Computed values

Compound & Case & Theory & Remark & Result \\
\hline
aqueous Ge(SiH$_3$)(OH)F-SiH$_3$ + F⁻ reaction (Ge–Si cleavage, SiGe cluster model) & 3 added explicit waters, c(etchant) = 1 mol/L, along the associative path & ωB97M-V/C-PCM//B3LYP-D4 & this method missed its lab check; no saddle was found, so a constrained structure stands in for it & G(TS1) − G(separated reactants) for Ge–F formation at 25 °C 33.0 kJ/mol \\
Si–Si bond scission in SiH$_2$F-SiH$_3$ (Si cluster model) by aqueous F⁻ in the presence of NH$_4$⁺ & associative mechanism, 3 additional explicit waters, preformed etchant complex at 1 mol/L & ωB97M-V/SMD//B3LYP-D4 & this method missed its lab check; no saddle was found, so a constrained structure stands in for it & G(TS1) − G(separated reactants) for Si–F formation at 25 °C 28.0 kJ/mol \\